[HSE06 with spin–orbit coupling] KCu3Se2 (C2/m), valence-band holes: S at carrier concentration 1e+18 cm⁻³ and T = 300 K = 572 uV/K, S at carrier concentration 1e+19 cm⁻³ and T = 300 K = 374 uV/K, S at carrier concentration 1e+20 cm⁻³ and T = 300 K = 176 uV/K, S at carrier concentration 1e+21 cm⁻³ and T = 300 K = 38 uV/K
[HSE06] SmBi2O4I (P4/mmm), holes: S at carrier concentration 1e+18 cm⁻³ and T = 300 K = 604 uV/K, S at carrier concentration 1e+19 cm⁻³ and T = 300 K = 406 uV/K, S at carrier concentration 1e+20 cm⁻³ and T = 300 K = 209 uV/K, S at carrier concentration 1e+21 cm⁻³ and T = 300 K = 54 uV/K